According to r²SCAN, orthorhombic Al4Fe8C in Pmm2 has a field gradient Vzz (C) of 0.08 ×10²¹ V/m² and a field gradient's asymmetry (C) of 0.95.
According to r²SCAN, tetragonal Rh3MnSr2Sb4 in P-4m2 has a field gradient Vzz (Sr) of 1.18 ×10²¹ V/m², a field gradient's asymmetry (Sr) of 0.90, a quadrupole coupling size (Sr) of 8.72 MHz, a highest NQR line (Sr) of 1.35 MHz, a field gradient Vzz (Mn) of 1.40 ×10²¹ V/m² and a field gradient's asymmetry (Mn) of 0.00.
At the r²SCAN level, NiRh2Pt in I-4m2 shows a field gradient Vzz (Ni) of -1.61 ×10²¹ V/m², a field gradient's asymmetry (Ni) of 0.00, a quadrupole coupling size (Ni) of 6.31 MHz and a highest NQR line (Ni) of 3.15 MHz.
According to r²SCAN, orthorhombic Au3K3Cs4O2 in Immm has a field gradient Vzz (O) of -2.32 ×10²¹ V/m², a field gradient's asymmetry (O) of 0.28, a quadrupole coupling size (O) of 1.44 MHz and a highest NQR line (O) of 0.424 MHz.
According to r²SCAN, HfZn2Si in P4/mmm has a field gradient Vzz (Hf) of -2.34 ×10²¹ V/m², a field gradient's asymmetry (Hf) of 0.00, a quadrupole coupling size (Hf) of 191 MHz, a highest NQR line (Hf) of 40.8 MHz, a field gradient Vzz (Zn) of 4.68 ×10²¹ V/m² and a field gradient's asymmetry (Zn) of 0.94.
According to r²SCAN, rhombohedral Y8As3PS4 in R-3m has a field gradient Vzz (As) of 1.51 ×10²¹ V/m², a field gradient's asymmetry (As) of 0.27, a quadrupole coupling size (As) of 11.4 MHz, a highest NQR line (As) of 5.75 MHz, a field gradient Vzz (P) of 0.72 ×10²¹ V/m² and a field gradient's asymmetry (P) of 0.00.
At the r2SCAN+rVV10 level, monoclinic PbHSe in P21/c shows a field gradient Vzz (Se) of 0.24 ×10²¹ V/m² and a field gradient's asymmetry (Se) of 0.58.
At the r2SCAN+U level, triclinic VMnMg2O6 in P1 shows a field gradient Vzz (Mn) of -4.03 ×10²¹ V/m², a field gradient's asymmetry (Mn) of 0.29, a quadrupole coupling size (Mn) of 32.2 MHz, a highest NQR line (Mn) of 9.50 MHz, a field gradient Vzz (V) of -6.59 ×10²¹ V/m² and a field gradient's asymmetry (V) of 0.18.
At the r²SCAN level, tetragonal GaSb2O6 in P42/mnm shows a field gradient Vzz (Ga) of 2.26 ×10²¹ V/m², a field gradient's asymmetry (Ga) of 0.53, a quadrupole coupling size (Ga) of 9.35 MHz, a highest NQR line (Ga) of 4.89 MHz, a field gradient Vzz (Sb) of 4.45 ×10²¹ V/m² and a field gradient's asymmetry (Sb) of 1.
According to r²SCAN, Sc2HfNi9 in P63/mmc has a field gradient Vzz (Sc) of 0.17 ×10²¹ V/m², a field gradient's asymmetry (Sc) of 0.00, a quadrupole coupling size (Sc) of 0.911 MHz, a highest NQR line (Sc) of 0.195 MHz, a field gradient Vzz (Hf) of 20.0 ×10²¹ V/m² and a field gradient's asymmetry (Hf) of 0.00.
According to r²SCAN, hexagonal Mn6MgSi6 in P6/mmm has a field gradient Vzz (Mg) of -0.60 ×10²¹ V/m², a field gradient's asymmetry (Mg) of 0.00, a quadrupole coupling size (Mg) of 2.89 MHz, a highest NQR line (Mg) of 0.867 MHz, a field gradient Vzz (Mn) of -6.68 ×10²¹ V/m² and a field gradient's asymmetry (Mn) of 0.64.
At the r²SCAN level, Mg3PtIn in Pmmn shows a field gradient Vzz (In) of 12.7 ×10²¹ V/m², a field gradient's asymmetry (In) of 0.50, a quadrupole coupling size (In) of 237 MHz and a highest NQR line (In) of 38.7 MHz.
According to r²SCAN, monoclinic MoTaC in C2/m has a field gradient Vzz (Ta) of -10.4 ×10²¹ V/m², a field gradient's asymmetry (Ta) of 0.32, a quadrupole coupling size (Ta) of 797 MHz, a highest NQR line (Ta) of 169 MHz, a field gradient Vzz (Mo) of -3.43 ×10²¹ V/m² and a field gradient's asymmetry (Mo) of 0.50.
According to r²SCAN, tetragonal AuNa3O2 in P42/mnm has a field gradient Vzz (O) of 10.6 ×10²¹ V/m², a field gradient's asymmetry (O) of 0.05, a quadrupole coupling size (O) of 6.55 MHz and a highest NQR line (O) of 1.96 MHz.
According to r2SCAN+U, CaNi(SeO4)2 in R-3 has a field gradient Vzz (Ca) of 0.116 ×10²¹ V/m², a field gradient's asymmetry (Ca) of 0.00, a quadrupole coupling size (Ca) of 0.115 MHz, a highest NQR line (Ca) of 0.025 MHz, a field gradient Vzz (Ni) of -0.69 ×10²¹ V/m² and a field gradient's asymmetry (Ni) of 0.00.
According to r2SCAN+U, monoclinic MoCrLaCaO6 in Pc has a field gradient Vzz (Ca) of -2.00 ×10²¹ V/m², a field gradient's asymmetry (Ca) of 0.42, a quadrupole coupling size (Ca) of 1.97 MHz, a highest NQR line (Ca) of 0.415 MHz, a field gradient Vzz (La) of -10.0 ×10²¹ V/m² and a field gradient's asymmetry (La) of 0.74.
At the r²SCAN level, tetragonal Sn3GaNi4La2 in P-4m2 shows a field gradient Vzz (La) of 3.56 ×10²¹ V/m², a field gradient's asymmetry (La) of 0.21, a quadrupole coupling size (La) of 17.7 MHz, a highest NQR line (La) of 3.78 MHz, a field gradient Vzz (Ga) of -3.90 ×10²¹ V/m² and a field gradient's asymmetry (Ga) of 0.00.
According to r²SCAN, TiP4O12 in C2/c has a field gradient Vzz (Ti) of -3.34 ×10²¹ V/m², a field gradient's asymmetry (Ti) of 0.14, a quadrupole coupling size (Ti) of 19.9 MHz and a highest NQR line (Ti) of 4.26 MHz.
According to r²SCAN, orthorhombic Al11AgO17 in Ama2 has a field gradient Vzz (Ag) of 8.41 ×10²¹ V/m² and a field gradient's asymmetry (Ag) of 0.29.
According to r²SCAN, Fe3CoPd4 in C2/m has a field gradient Vzz (Co) of -3.52 ×10²¹ V/m², a field gradient's asymmetry (Co) of 0.64, a quadrupole coupling size (Co) of 35.8 MHz and a highest NQR line (Co) of 7.33 MHz.
At the r²SCAN level, rhombohedral Al2ZnAu4Cu in R-3m shows a field gradient Vzz (Cu) of -0.07 ×10²¹ V/m², a field gradient's asymmetry (Cu) of 0.00, a quadrupole coupling size (Cu) of 0.360 MHz, a highest NQR line (Cu) of 0.180 MHz, a field gradient Vzz (Zn) of 0.06 ×10²¹ V/m² and a field gradient's asymmetry (Zn) of 0.00.
At the r2SCAN+rVV10 level, Zr2BBr2 in R-3m shows a field gradient Vzz (Zr) of 0.39 ×10²¹ V/m², a field gradient's asymmetry (Zr) of 0.00, a quadrupole coupling size (Zr) of 1.65 MHz, a highest NQR line (Zr) of 0.496 MHz, a field gradient Vzz (B) of 0.06 ×10²¹ V/m² and a field gradient's asymmetry (B) of 0.00.
At the r²SCAN level, tetragonal GaZn2Mg in P4/mmm shows a field gradient Vzz (Mg) of -0.05 ×10²¹ V/m², a field gradient's asymmetry (Mg) of 0.00, a quadrupole coupling size (Mg) of 0.263 MHz, a highest NQR line (Mg) of 0.079 MHz, a field gradient Vzz (Ga) of 2.33 ×10²¹ V/m² and a field gradient's asymmetry (Ga) of 0.00.
At the r²SCAN level, cubic V4NbHf in F-43m shows a field gradient Vzz (Hf) of 0.00 ×10²¹ V/m², a field gradient Vzz (Nb) of 0.00 ×10²¹ V/m², a field gradient Vzz (V) of 1.72 ×10²¹ V/m², a field gradient's asymmetry (V) of 0.00, a quadrupole coupling size (V) of 2.16 MHz and a highest NQR line (V) of 0.463 MHz.